Relaxed structures from a DFT study of these cases:
- C on O's site with added H near the interface of amorphous HfO2 on amorphous InGa3Zn2O8
- C on O's site near the interface of amorphous HfO2 on amorphous InGa3Zn2O8

They can include metastable forms and reference structures, such as a clean host or a free molecule. Learned potentials proposed many of the starting structures, and made any amorphous part.

A periodic cell (CGa30HHf40In10O159Zn20, charge +7), relaxed in r2SCAN:
261
Lattice="11 0 0 0 11 0 0 0 25.96" pbc="T T T"
O 6.468 8.332 0.029
Ga 0.968 4.88 0.229
O 0.689 1.295 0.4
Ga 1.963 9.312 0.598
O 4.744 5.674 0.711
O 4.518 10.825 0.652
Zn 5.056 1.722 0.943
O 10.42 5.836 0.99
O 0.559 8.119 1.047
O 3.55 8.344 0.957
In 9.826 2.376 1.063
O 7.927 9.842 1.373
O 1.99 5.633 1.649
Zn 7.51 0.721 1.796
O 7.366 5.707 1.84
Zn 7.229 7.898 1.798
In 9.988 9.742 1.879
O 3.336 1.853 1.986
Zn 2.814 3.742 2.018
O 1.258 10.344 2.008
Ga 1.548 1.249 2.107
Zn 5.954 4.354 2.06
Ga 4.664 9.696 2.129
O 6.504 2.471 2.165
O 0.938 3.064 2.426
In 3.749 6.595 2.413
Ga 0.735 6.806 2.435
O 9.519 0.82 2.512
Ga 9.166 5.567 2.506
O 9.078 7.589 2.504
O 9.226 3.676 2.668
O 5.413 8.013 2.809
O 5.949 10.994 2.969
O 4.281 4.5 3.101
O 1.905 7.846 3.485
Zn 4.303 1.082 3.556
O 10.819 5.714 3.61
O 3.579 10.192 3.558
Zn 7.838 2.778 3.677
Ga 1.742 9.802 3.815
Ga 0.277 3.94 3.92
O 10.39 9.555 4.02
O 1.313 0.766 4.082
Ga 6.8 10.666 4.537
In 10.191 0.634 4.574
O 3.821 6.482 4.597
In 8.998 7.972 4.558
Ga 5.546 7.804 4.659
O 7.127 8.904 4.762
O 3.929 2.342 4.94
Ga 3.726 4.491 4.908
O 8.639 5.818 4.893
O 8.112 0.915 5.024
O 10.395 2.752 5.072
O 6.768 3.391 5.13
O 1.864 4.146 5.092
Ga 2.64 7.669 5.398
O 1.832 9.316 5.648
In 2.103 1.776 5.737
Ga 7.152 5.037 5.698
O 6.137 6.502 5.764
O 5.791 0.359 5.954
O 4.494 8.578 6.079
Zn 5.368 2.592 6.232
O 9.764 7.746 6.48
Zn 0.13 9.037 6.467
O 10.803 0.069 6.604
O 4.367 4.268 6.709
Ga 9.435 5.981 6.68
Ga 4.488 10.288 6.711
Ga 7.588 1.08 6.852
Ga 10.404 3.008 6.9
Zn 1.573 4.927 6.942
O 1.993 6.882 6.927
O 3.018 0.324 7.128
O 10.655 4.797 7.254
O 1.148 2.586 7.351
O 7.949 5.062 7.392
Zn 5.556 7.317 7.364
O 9.076 2.045 7.737
O 8.132 10.463 7.678
O 6.442 2.083 7.969
Ga 9.859 0.074 8.169
Ga 1.921 10.36 8.318
O 0.313 9.369 8.52
O 5.21 10.359 8.477
Ga 4.24 4.526 8.576
Ga 2.671 7.081 8.645
O 6.972 7.855 8.6
Zn 4.798 1.319 8.816
O 2.403 5.05 8.797
O 4.471 6.563 8.77
Ga 6.923 9.63 8.894
In 7.751 3.718 8.96
O 3.002 8.971 9.008
Zn 1.762 2.355 9.122
O 3.699 2.784 9.319
H 7.134 1.01 9.374
O 5.848 4.451 9.528
O 2.003 0.508 9.742
O 10.135 0.212 9.961
O 7.373 0.282 9.991
In 6.336 6.465 10.042
O 1.381 7.003 10.068
Ga 0.238 8.457 10.122
Ga 4.169 9.758 10.222
O 0.736 3.426 10.359
O 8.18 5.457 10.35
Ga 1.525 5.115 10.499
O 8.607 2.743 10.678
O 4.64 0.67 10.785
O 9.477 7.993 10.76
O 5.964 9.261 10.792
Ga 8.898 0.938 11.074
Zn 0.849 0.246 11.229
Ga 6.208 0.008 11.545
In 3.695 2.512 11.471
O 3.009 4.521 11.619
O 0.693 9.282 11.729
Ga 9.174 5.685 11.8
In 10.479 3.176 11.934
O 0.04 5.545 11.904
O 5.479 6.652 11.932
C 9.027 8.331 11.911
O 3.535 9.233 11.984
Zn 7.304 3.23 12.176
O 8.797 9.515 12.271
O 10.404 1.076 12.427
O 7.482 1.085 12.463
Ga 4.475 5.242 12.503
O 2.358 1.26 12.627
O 5.437 3.537 12.576
Ga 2.018 8.379 12.599
O 8.728 7.324 12.719
Zn 5.343 8.431 12.77
O 8.864 4.192 12.97
O 2.483 6.64 13.077
O 5.524 10.575 13.207
Zn 3.575 10.775 13.303
O 0.909 3.444 13.557
Zn 9.716 10.62 13.603
Hf 0.936 5.381 13.819
Hf 1.251 1.564 14.383
O 4.444 5.316 14.39
Hf 6.592 0.813 14.472
O 2.028 8.6 14.47
Zn 8.494 6.809 14.727
O 5.166 8.122 14.729
O 10.177 5.692 14.758
O 7.525 2.664 14.929
O 2.721 0.029 15.024
O 4.972 2.021 14.974
Hf 3.468 7.088 15
O 0.142 10.81 14.988
O 8.295 10.852 14.969
Hf 5.8 3.929 15.081
O 10.295 2.217 15.262
O 7.37 5.272 15.274
Hf 9.137 3.988 15.441
O 1.917 5.733 15.524
O 2.348 2.389 15.807
O 5.544 10.611 15.76
O 8.071 8.02 16.067
Hf 1.464 9.605 16.184
Hf 9.545 0.672 16.295
Hf 4.065 0.917 16.475
Hf 6.265 8.879 16.527
O 0.023 8.026 16.651
O 2.798 7.916 16.776
O 0.133 4.211 16.93
O 5.579 3.997 17.016
O 8.565 4.315 17.34
Hf 0.972 6.323 17.268
O 5.475 7.091 17.312
Hf 1.845 3.217 17.532
O 10.544 10.394 17.506
O 2.645 10.629 17.554
O 5.754 1.176 17.717
O 7.787 9.945 17.725
Hf 6.918 5.624 17.77
Hf 9.275 8.506 17.768
O 9.215 1.743 17.925
O 3.464 2.103 18.182
O 2.402 5.056 18.158
O 5.307 9.463 18.291
O 0.691 1.96 18.513
O 8.277 6.913 18.595
Hf 3.854 8.018 18.584
Hf 10.048 3.647 18.738
O 10.798 5.784 18.849
Hf 5.395 2.888 18.873
O 1.743 7.551 19.033
Hf 10.171 0.489 19.314
Hf 6.532 10.965 19.3
O 6.139 4.849 19.375
Hf 2.856 0.475 19.525
O 10.227 8.427 19.554
O 7.028 2.116 19.811
O 3.975 6.516 19.835
O 4.755 0.919 20.128
O 8.843 4.526 20.055
Hf 1.86 5.673 20.1
O 3.308 9.477 20.072
O 0.92 10.773 20.072
O 0.824 3.932 20.227
O 8.492 10.782 20.159
Hf 9.541 6.457 20.434
O 9.901 2.144 20.517
O 4.358 3.448 20.523
Hf 1.016 8.787 20.631
O 6.283 9.782 21.039
O 2.435 1.694 21.152
Hf 7.818 3.211 21.338
Hf 4.89 5.304 21.29
O 0.492 6.774 21.313
O 8.202 7.668 21.33
Hf 0.632 2.407 21.591
O 2.773 5.549 21.85
Hf 4.501 9.03 21.929
Hf 8.235 9.612 21.868
O 6.796 4.865 21.965
O 10.471 9.476 21.971
Hf 4.356 2.022 22.09
O 5.459 7.175 22.097
O 2.429 8.395 22.145
O 9.259 5.582 22.384
O 6.383 2.131 22.517
O 4.264 10.951 22.546
O 8.862 2.805 23.026
O 4.407 3.979 22.97
Hf 7.395 6.635 22.963
O 0.645 3.543 23.185
Hf 1.79 6.753 23.181
O 0.567 0.971 23.256
O 8.832 10.748 23.518
O 7.422 8.646 23.554
Hf 10.826 10.171 23.805
Hf 9.755 4.42 23.968
O 4.424 8.905 24.032
O 3.316 1.743 24.095
O 0.524 8.216 24.068
Hf 7.277 2.143 24.436
O 5.986 5.923 24.49
O 3.258 6.317 24.464
O 0.458 5.802 24.566
Hf 4.052 10.847 24.591
O 6.213 0.279 24.668
Hf 1.398 2.181 24.714
O 8.712 6.414 24.712
Hf 4.313 4.434 24.872
O 2.054 10.289 25.017
O 8.202 3.844 25.206
Hf 7.656 9.941 25.198
O 5.604 2.958 25.449
Hf 4.812 7.432 25.362
Hf 10.335 7.359 25.458
O 9.753 9.379 25.523
O 10.832 3.493 25.57
O 2.5 3.795 25.698
O 8.352 1.156 25.902
Zn 7.35 5.443 25.879

A periodic cell (CGa30HHf40In10O159Zn20, charge +5), relaxed in r2SCAN:
261
Lattice="11 0 0 0 11 0 0 0 25.96" pbc="T T T"
O 6.385 8.375 0.028
Ga 0.928 4.878 0.202
O 0.647 1.359 0.364
Ga 1.912 9.321 0.522
O 4.448 10.903 0.628
O 4.62 5.697 0.731
Zn 4.953 1.802 0.922
O 0.637 8.03 0.862
O 3.532 8.408 0.901
In 9.748 2.43 0.988
O 10.371 5.813 0.959
O 7.795 9.929 1.364
O 1.936 5.588 1.648
O 7.283 5.813 1.71
Zn 7.399 0.819 1.771
Zn 7.206 7.924 1.775
In 9.884 9.794 1.82
O 1.122 10.353 1.882
O 3.265 1.926 1.984
Zn 5.837 4.506 2.038
Ga 1.481 1.289 2.067
Ga 4.636 9.723 2.068
O 6.338 2.576 2.159
Zn 2.779 3.802 2.161
Ga 0.615 6.8 2.321
O 9.159 7.74 2.299
O 9.446 0.864 2.433
O 0.885 3.123 2.442
In 3.598 6.752 2.416
O 9.054 3.692 2.502
Ga 9.026 5.574 2.495
O 5.391 8.062 2.801
O 5.87 0.034 2.958
O 4.214 4.671 3.215
O 1.821 7.837 3.288
O 3.446 10.159 3.419
Zn 4.169 1.018 3.547
Zn 7.71 2.911 3.6
O 10.704 5.784 3.574
Ga 1.597 9.706 3.655
Ga 0.361 4.094 3.932
O 1.225 0.755 3.969
O 10.396 9.605 3.975
O 8.271 6.019 4.243
In 10.141 0.762 4.442
Ga 6.826 10.627 4.443
In 9.147 7.909 4.459
O 3.818 6.784 4.643
Ga 5.627 7.833 4.651
O 7.234 8.886 4.686
O 8.097 0.935 4.946
O 3.731 2.114 5.013
O 10.338 2.935 4.974
Ga 3.633 4.884 4.967
O 6.836 3.572 5.134
O 1.81 4.57 5.089
O 1.786 9.419 5.524
Ga 7.362 5.241 5.585
Ga 2.856 7.969 5.666
In 2.023 1.284 5.82
O 6.14 6.547 5.825
O 5.881 0.26 5.91
Zn 5.237 2.768 5.953
O 4.616 8.7 6.199
O 9.829 7.775 6.441
O 10.85 0.187 6.461
Zn 0.143 9.167 6.506
O 4.278 4.394 6.622
Ga 7.468 1.102 6.726
Ga 10.436 3.27 6.763
Zn 1.589 5.192 6.948
Ga 4.706 10.372 6.978
O 2.095 7.131 7.114
O 1.09 2.536 7.191
O 3.066 0.163 7.286
O 8.072 5.325 7.343
O 10.722 4.955 7.408
Zn 5.781 7.458 7.421
O 6.307 2.279 7.528
O 9.068 2.277 7.562
Ga 9.585 6.399 7.601
O 8.245 10.746 7.84
Ga 9.95 0.529 7.991
In 7.564 3.691 8.545
Ga 4.212 4.398 8.491
O 0.493 9.465 8.514
Ga 2.116 10.349 8.627
O 5.575 10.469 8.607
O 4.627 6.593 8.69
O 2.461 5.008 8.77
Ga 2.904 7.121 8.78
O 7.131 7.908 8.806
Zn 1.804 2.333 8.879
Ga 7.209 9.712 9.043
Zn 5.394 1.445 9.14
O 3.792 2.605 9.137
O 3.249 9.011 9.214
O 5.81 4.45 9.397
O 9.945 7.047 9.364
O 10.216 0.847 9.771
Ga 0.347 8.178 9.844
O 2.01 0.566 9.995
O 7.152 2.183 10.019
In 6.292 6.387 10.039
O 1.722 6.974 10.207
Ga 8.59 1.163 10.501
O 1.174 3.169 10.504
O 8.12 4.964 10.461
Ga 1.744 5.037 10.565
Ga 4.064 9.714 10.694
O 7.78 10.522 10.698
O 4.73 0.537 10.904
Ga 9.482 6.111 10.906
Zn 0.524 0.036 11.147
In 3.212 2.212 11.189
O 5.712 9.052 11.296
O 3.26 4.352 11.486
O 0.391 9.089 11.457
Zn 7.157 3.464 11.563
O 0.044 5.264 11.563
Ga 6.264 10.778 11.733
O 5.334 6.444 11.816
O 8.747 2.199 12.038
In 10.703 3.101 11.979
O 3.164 9.491 12.28
Ga 4.548 4.997 12.566
C 9.045 7.163 12.579
Ga 1.676 8.455 12.649
O 0.038 1.07 12.694
O 5.96 3.827 12.938
Zn 5.786 7.938 12.893
O 2.788 1.452 12.999
O 2.076 6.637 13.008
O 7.905 7.452 13.062
H 8.602 4.74 13.244
O 5.925 0.245 13.416
O 10.041 7.206 13.386
Zn 3.896 10.874 13.531
Zn 9.275 1.125 13.601
O 9.43 4.353 13.554
O 0.951 3.594 13.653
Hf 0.48 5.508 13.801
Hf 1.321 1.544 14.376
O 4.309 5.317 14.395
O 1.759 8.565 14.509
O 5.057 7.979 14.638
O 8.335 0.071 14.913
Hf 3.185 7.041 14.867
Hf 5.796 4.02 15.098
Zn 8.538 6.893 15.062
O 2.73 10.98 15.11
O 4.882 2.155 15.17
O 10.169 2.152 15.179
O 7.494 2.738 15.197
O 0.269 10.885 15.203
Hf 6.525 0.924 15.275
O 1.723 5.735 15.41
O 7.369 5.356 15.544
O 10.149 5.722 15.537
Hf 9.154 3.87 15.761
O 5.232 10.454 15.812
O 2.202 2.303 16.05
O 7.898 8.284 16.191
Hf 1.457 9.59 16.287
Hf 9.709 0.478 16.354
Hf 5.957 8.649 16.377
Hf 3.855 0.944 16.537
O 2.975 8.014 16.681
O 10.974 7.972 16.739
O 0.012 3.913 17.089
O 5.561 4.052 17.102
Hf 0.574 6.049 17.068
O 5.399 6.997 17.383
O 5.893 1.184 17.486
O 8.457 4.218 17.614
O 10.851 10.291 17.62
O 2.733 10.551 17.681
Hf 1.808 3.139 17.803
Hf 6.879 5.608 17.836
Hf 9.313 8.545 17.817
O 8.385 10.384 17.843
O 9.545 1.76 17.899
O 2.213 5.118 18.026
O 3.525 2.121 18.248
O 5.493 9.384 18.3
O 8.284 6.938 18.584
Hf 3.798 8.059 18.591
O 1 1.617 18.796
Hf 5.434 2.884 18.832
Hf 9.96 3.597 18.922
O 10.728 5.783 18.907
O 1.732 7.69 19.087
Hf 10.103 0.341 19.323
Hf 6.514 10.952 19.343
O 6.149 4.822 19.482
Hf 2.753 0.478 19.567
O 10.143 8.52 19.641
O 7.072 2.118 19.735
O 3.89 6.455 19.742
O 4.793 0.895 20.015
O 0.894 3.851 20.04
Hf 1.795 5.756 19.975
O 3.342 9.491 20.124
O 8.822 4.562 20.218
O 0.856 10.757 20.323
O 8.405 10.871 20.338
O 9.889 2.107 20.482
O 4.393 3.411 20.515
Hf 9.478 6.519 20.474
Hf 0.99 8.786 20.687
O 6.232 9.78 21.056
O 2.473 1.707 21.212
Hf 7.688 3.233 21.339
Hf 4.809 5.305 21.265
O 0.432 6.776 21.301
O 8.077 7.685 21.321
Hf 0.627 2.33 21.517
O 2.688 5.546 21.763
Hf 4.468 9.049 21.928
Hf 8.188 9.624 21.928
O 6.711 4.869 22.039
O 10.347 9.431 22.044
Hf 4.322 2.048 22.102
O 5.373 7.172 22.066
O 2.386 8.391 22.177
O 9.21 5.692 22.418
O 6.336 2.108 22.499
O 4.237 10.979 22.531
O 8.784 2.839 22.977
O 4.322 3.995 22.953
Hf 7.326 6.652 22.966
O 0.567 3.535 23.07
Hf 1.725 6.726 23.147
O 0.511 0.969 23.21
O 7.346 8.656 23.584
O 8.77 10.784 23.569
Hf 10.774 10.174 23.825
Hf 9.711 4.432 23.916
O 0.453 8.209 24.038
O 4.372 8.927 24.033
O 3.272 1.759 24.083
Hf 7.226 2.151 24.411
O 3.207 6.332 24.425
O 0.396 5.793 24.526
O 5.909 5.935 24.493
O 6.149 0.301 24.645
Hf 3.998 10.868 24.571
Hf 1.344 2.206 24.654
O 8.633 6.417 24.708
Hf 4.244 4.461 24.857
O 1.982 10.32 24.954
O 8.184 3.827 25.184
Hf 7.578 9.973 25.212
O 5.559 2.988 25.401
Hf 4.757 7.448 25.351
Hf 10.272 7.359 25.438
O 10.789 3.504 25.494
O 9.694 9.394 25.545
O 2.428 3.817 25.595
Zn 7.305 5.413 25.819
O 8.269 1.185 25.895

A periodic cell (CGa30HHf40In10O159Zn20, charge +5), relaxed in r2SCAN:
261
Lattice="11 0 0 0 11 0 0 0 25.96" pbc="T T T"
O 6.373 8.372 0.035
Ga 0.92 4.879 0.193
O 0.645 1.356 0.367
Ga 1.903 9.326 0.533
O 4.448 10.9 0.635
O 4.613 5.694 0.733
Zn 4.952 1.8 0.911
O 0.601 8.059 0.88
O 3.522 8.409 0.906
In 9.75 2.425 0.992
O 10.364 5.821 0.956
O 7.798 9.92 1.368
O 1.924 5.597 1.639
O 7.28 5.809 1.708
Zn 7.402 0.812 1.774
Zn 7.194 7.921 1.778
In 9.886 9.781 1.829
O 1.128 10.36 1.907
O 3.264 1.928 1.982
Zn 5.821 4.509 2.021
Ga 1.481 1.29 2.071
Zn 2.772 3.807 2.124
Ga 4.632 9.725 2.076
O 6.326 2.58 2.163
Ga 0.607 6.808 2.321
O 9.142 7.736 2.321
O 9.451 0.856 2.44
O 0.881 3.12 2.443
In 3.589 6.751 2.42
O 9.061 3.692 2.513
Ga 9.021 5.578 2.496
O 5.377 8.058 2.813
O 5.877 0.036 2.962
O 4.196 4.678 3.204
O 1.823 7.844 3.281
O 3.461 10.177 3.442
Zn 4.188 1.042 3.543
Zn 7.689 2.928 3.592
O 10.701 5.787 3.575
Ga 1.621 9.714 3.675
Ga 0.34 4.091 3.925
O 1.232 0.763 3.993
O 10.378 9.602 4.007
O 8.267 6.006 4.255
In 10.139 0.761 4.45
In 9.117 7.906 4.47
Ga 6.817 10.625 4.456
O 3.796 6.767 4.661
Ga 5.602 7.826 4.664
O 7.208 8.882 4.709
O 8.093 0.926 4.959
O 3.752 2.191 4.978
O 10.345 2.926 4.988
Ga 3.608 4.853 4.957
O 6.833 3.567 5.148
O 1.787 4.538 5.102
O 1.768 9.387 5.537
Ga 7.352 5.237 5.597
Ga 2.838 7.945 5.691
In 2.036 1.407 5.801
O 6.124 6.539 5.837
O 5.865 0.265 5.92
Zn 5.234 2.799 5.99
O 4.598 8.695 6.215
O 10.837 0.198 6.481
O 9.794 7.782 6.461
Zn 0.088 9.192 6.452
O 4.213 4.4 6.645
Ga 7.452 1.112 6.728
Ga 10.422 3.277 6.774
Zn 1.581 5.183 6.961
Ga 4.688 10.376 6.982
O 2.066 7.121 7.143
O 3.049 0.197 7.226
O 1.084 2.566 7.23
O 10.708 4.964 7.412
O 8.054 5.318 7.357
Zn 5.768 7.459 7.43
O 6.301 2.285 7.547
O 9.057 2.282 7.572
Ga 9.556 6.392 7.603
O 8.215 10.755 7.855
Ga 9.92 0.537 7.998
Ga 4.188 4.435 8.515
O 0.452 9.471 8.516
Ga 2.083 10.352 8.531
In 7.566 3.688 8.585
O 5.536 10.477 8.634
O 4.611 6.604 8.709
O 2.424 5.057 8.824
Ga 2.896 7.143 8.799
O 7.12 7.919 8.81
Zn 1.796 2.351 8.924
O 3.245 9.041 9.129
Ga 7.183 9.724 9.061
Zn 5.405 1.494 9.166
O 3.779 2.64 9.155
O 5.806 4.472 9.37
O 9.912 7.017 9.389
Ga 0.321 8.132 9.749
O 10.204 0.84 9.777
O 2.055 0.54 9.928
In 6.298 6.384 10.039
O 7.154 2.208 10.062
O 1.735 7.082 10.27
Ga 8.585 1.181 10.522
O 8.121 4.94 10.465
O 1.178 3.134 10.588
Ga 1.741 5.034 10.609
Ga 4.082 9.791 10.586
O 7.789 10.521 10.716
O 4.754 0.588 10.908
Ga 9.473 6.058 10.961
Zn 0.621 0.252 11.121
In 3.27 2.28 11.23
O 5.687 9.077 11.271
O 3.299 4.401 11.456
O 0.333 9.091 11.503
O 0.091 5.3 11.554
Zn 7.272 3.528 11.703
Ga 6.264 10.792 11.743
O 5.391 6.446 11.838
H 10.527 8.999 12.037
O 8.745 2.179 12.076
In 10.682 3.149 12.104
O 3.109 9.554 12.146
Ga 4.561 5.021 12.579
C 9.06 7.159 12.596
Ga 1.834 8.36 12.632
O 0.027 1.051 12.714
O 5.88 3.754 12.92
Zn 5.794 7.97 12.884
O 2.781 1.395 12.959
O 2.153 6.58 13.005
O 7.929 7.451 13.098
O 10.101 7.312 13.33
O 5.915 0.177 13.441
Zn 3.893 10.842 13.515
Zn 9.262 1.11 13.623
O 9.602 4.401 13.57
O 1.115 3.574 13.661
Hf 0.458 5.455 13.827
Hf 1.351 1.54 14.379
O 4.321 5.302 14.41
O 1.821 8.548 14.481
O 5.052 7.985 14.621
O 8.34 0.046 14.929
Hf 3.207 6.998 14.91
O 7.499 2.717 15.127
Hf 5.799 3.99 15.084
Zn 8.495 6.859 15.052
O 2.749 10.967 15.099
O 4.884 2.118 15.169
O 10.191 2.136 15.163
O 0.282 10.866 15.196
Hf 6.526 0.899 15.296
O 1.718 5.722 15.425
O 7.322 5.348 15.522
Hf 9.161 3.892 15.592
O 10.135 5.791 15.551
O 5.234 10.434 15.833
O 2.209 2.274 16.068
O 7.899 8.274 16.187
Hf 1.465 9.578 16.281
Hf 9.727 0.472 16.355
Hf 5.96 8.628 16.378
Hf 3.858 0.927 16.546
O 0 7.99 16.741
O 2.975 8.005 16.694
O 0.03 3.917 17.055
O 5.564 4.018 17.09
Hf 0.571 6.055 17.069
O 5.393 6.973 17.362
O 5.901 1.17 17.489
O 8.478 4.229 17.532
O 10.859 10.294 17.624
O 2.728 10.538 17.682
Hf 1.803 3.139 17.811
Hf 6.894 5.58 17.81
Hf 9.316 8.539 17.808
O 8.392 10.375 17.847
O 9.547 1.746 17.896
O 2.219 5.116 18.029
O 3.523 2.109 18.254
O 5.502 9.363 18.306
O 8.279 6.934 18.574
Hf 3.802 8.052 18.597
O 1.001 1.61 18.807
Hf 5.431 2.875 18.831
Hf 9.926 3.603 18.854
O 10.725 5.78 18.9
O 1.732 7.685 19.093
Hf 10.099 0.34 19.325
Hf 6.514 10.942 19.345
O 6.139 4.81 19.461
Hf 2.746 0.473 19.57
O 10.138 8.509 19.638
O 7.073 2.111 19.731
O 3.894 6.45 19.744
O 4.794 0.887 20.019
O 0.895 3.848 20.023
Hf 1.792 5.75 19.973
O 3.347 9.486 20.126
O 8.799 4.561 20.175
O 0.85 10.748 20.327
O 8.402 10.866 20.343
O 9.874 2.119 20.469
O 4.386 3.404 20.513
Hf 9.468 6.507 20.459
Hf 0.979 8.777 20.685
O 6.229 9.771 21.06
O 2.469 1.7 21.217
Hf 7.708 3.222 21.328
Hf 4.812 5.295 21.253
O 0.424 6.766 21.302
O 8.078 7.678 21.324
Hf 0.621 2.342 21.493
O 2.688 5.541 21.762
Hf 4.464 9.042 21.928
Hf 8.18 9.617 21.93
O 6.712 4.859 22.025
O 10.337 9.423 22.048
Hf 4.324 2.041 22.097
O 5.37 7.163 22.068
O 2.382 8.385 22.174
O 9.2 5.662 22.4
O 6.34 2.106 22.493
O 4.236 10.972 22.535
O 4.322 3.987 22.949
O 8.789 2.823 22.979
Hf 7.318 6.641 22.957
O 0.565 3.531 23.064
Hf 1.724 6.721 23.139
O 0.503 0.968 23.209
O 7.337 8.648 23.587
O 8.758 10.784 23.571
Hf 10.765 10.176 23.821
Hf 9.71 4.423 23.907
O 0.459 8.211 24.043
O 4.363 8.921 24.037
O 3.271 1.757 24.087
Hf 7.229 2.145 24.405
O 3.202 6.324 24.425
O 0.391 5.792 24.521
O 5.904 5.93 24.494
Hf 1.339 2.199 24.648
Hf 3.995 10.864 24.573
O 6.146 0.299 24.651
O 8.633 6.417 24.694
Hf 4.241 4.454 24.848
O 1.98 10.324 24.965
O 8.179 3.827 25.175
Hf 7.572 9.965 25.213
O 5.559 2.987 25.399
Hf 4.748 7.442 25.351
Hf 10.268 7.359 25.427
O 10.786 3.501 25.494
O 9.683 9.39 25.54
O 2.426 3.813 25.604
Zn 7.308 5.414 25.813
O 8.264 1.188 25.904
